First-principles data

| Formula | Space group | System | Functional | Remark | Density of states within about 0.2 eV of the Fermi energy [states/eV per atom] |
|---|---|---|---|---|---|
| ordered Ta0.2Nb0.8C | R-3m | +4.5% biaxial strain in (0001), no Poisson relaxation | DFT (PBE) | doubtful: the k-mesh, or the interpolation on it, may be too coarse | 0.439 |
| MgNiZn | Imma | 12 GPa | r2SCAN meta-GGA | - | 0.388 |